Simulation summary

H2N-Si(O)-Si-NH2 dimer structure at ε = +1% by GGA-PBE => strain plus steric repulsion energy 0.76 eV per dimer, ionization energy (IE) 3.97 eV
4H-SiC with aluminum and nitrogen doping concentrations of 10^19.5 and 10^19 cm^-3, respectively, grown at 1600 °C and anion share 1 by r2SCAN => decimal logarithm of the hole number density per cubic centimetre 18.43, acceptor ionization energy 0.160 eV, solid solubility as log10(atoms/cm³) 20.10, supersaturation of the dopant -0.275 eV
HfPt2(013) surface (space group Pnma, orthorhombic) by r²SCAN => work function φ 4.64 eV
20 µm of 3C-C, doped to 5e15 cm⁻³ by PBE bands corrected to HSE06 with PBE electron-phonon scattering, in energy-diffusion and device equations => electrical breakdown voltage 2330 V
B4AsP3 (space group P3m1) by r²SCAN => bulk modulus B 162 GPa
Na3POS3 (space group R3m) by r²SCAN => ρ_calc 2.29 g/cm3, energy relative to competing phases 28 meV atom⁻¹, E_coh 3.67 eV atom⁻¹
ATO-type SiO2 containing 6 bridging CH2 groups by PBE-D3 => refractive index 1.545, static relative permittivity 3.86, mass density (ρ) 1.86 g/cm3
nickel disilicide (space group Pnnm, orthorhombic) by r²SCAN => bulk modulus B 148 GPa